Computed values

luzonite Ga3AlAs4 in P-43m, Cd on Ga's site, an ordered alloy / DD-RSH-CAM (remark: this method missed its lab check) / highest stable charge state 0.00 e / lowest stable charge state -1 e
H2O on Rh(111) in the presence of preadsorbed Cp (1.9 × 10¹⁴ cm⁻²), 1.57 nm² cell / r2SCAN+rVV10//rev-vdW-DF2 (remark: the same calculation in rev-vdW-DF2 missed its lab check on clean surfaces; the slab's lower magnetic state isn't used; the clean surface's cell may differ in width; it binds differently on the clean surface) / change in adsorption energy relative to the clean surface (positive = weaker binding) 0.17 eV
S-substituted 2H-MoTe2 (P63/mmc, 2.08% of Te replaced, N_S = 5.4×10²⁰ cm⁻³), bulk layered crystal, periodic array of neutral dopants, at the undoped r2SCAN+rVV10 lattice, site symmetry 3m / r2SCAN+rVV10 (remark: not checked against measurements) / interatomic distance from S averaged over its first nearest neighbors (1NN) 2.417 angstrom / shift of S away from its nominal lattice site 0.39 angstrom / average first-shell distance around the replaced atom in the undoped lattice 2.722 angstrom
vanadium in place of an ruthenium atom in amorphous Ru70Ta30, mean over sites / RPBE on r2SCAN geometries (remark: the same calculation in r2SCAN missed its lab check; a learned potential made the glass; sites were chosen for an easy hop of the host's atom) / vacancy-mechanism activation energy referenced to Ru self-diffusion, ΔE_m − E_b with E_b positive for attraction -0.25 eV
GaF3(s) in R-3c, etch reaction GaF3(s) + 3 Htfac(g) → Ga(tfac)3(g) + 3 HF(g) (tfac = trifluoroacetylacetonate) / HSE06-D3(BJ)//r2SCAN+rVV10 (remark: only r2SCAN+rVV10 has a lab check's verdict) / overall energy of reaction per atom etched 1.26 eV
RuCp2 adsorbed on Ru(0001) precovered with 10.1 O per nm², 1.59 nm² cell / optB88-vdW//rev-vdW-DF2 (remark: the same calculation in rev-vdW-DF2 missed its lab check on clean surfaces) / surface binding energy of the adsorbate, E_b (negative if bound) -1.17 eV / change in adsorption energy relative to the clean surface (positive = weaker binding) -0.11 eV
interstitial Rh in OSG (SiCOH) (a quarter of bridging linkages CH2), charge +3, Fermi level at mid-gap, mean over cells' lowest sites / HSE06 on r2SCAN geometries (remark: not checked against measurements; the glass is a bond-switching model) / insertion energy relative to an isolated Rh atom 5.54 eV
EtOH adsorbed on hydroxylated MgO(111), with 13.1 bridging OH per nm², coverage 1.09 per nm², intact / r2SCAN+rVV10 (remark: not checked against measurements) / adsorption energy, negative when adsorption is favourable -0.65 eV
cubic Y2O3 in Ia-3, Sb on Y's site, charge +1, spin 1/2, on the Y site with 6 O at a mean 2.28 Å, about C3 symmetry, nucleus: Y with 6 O at 2.24 to 2.36 Å, 3.52 Å from the atom with the most spin, mean of 3 alike / r2SCAN on HSE06 geometries (remark: this charge is never the stable one; the isotropic part lacks core polarization) / isotropic hyperfine constant a of yttrium-89 -1.29 MHz / A_dip(⁸⁹Y) (A∥ = A_iso + 2A_dip) 0.09 MHz
GeAsSe in Pnna, No. 52, interstitial K atom, in the growth that favours it most, with chemical potentials relative to the elements of -2.29 eV for K / r2SCAN+rVV10 with HSE06 band edges (remark: a lower state may be missing; not converged with the cell's size; not checked against measurements) / formation energy (charge +1, Fermi level at VBM) 0.15 eV / energy of defect formation with the Fermi level at the gap centre 1.28 eV
GeCl4 adsorbed on Si(111), with one H on each top Si atom, coverage 0.87 per nm², intact / r2SCAN+rVV10 / net Bader charge of the adsorbate -0.01 e / adsorption-induced vacuum level shift -0.03 eV
GaN, Ga-site Al neighboring N-site F, charge +1, spin 1/2, about Cs symmetry, nucleus: Al with 1 F at 1.81 Å and 3 N at 1.85 to 1.86 Å, part of the defect, 3.56 Å from the atom with the most spin / PBEsol on HSE06 geometries (remark: this charge is never the stable one) / quadrupole coupling constant C_Q(²⁷Al) 17.4 MHz / ∫(ρ↑ − ρ↓) dV over the atom's Voronoi cell 0.006 electrons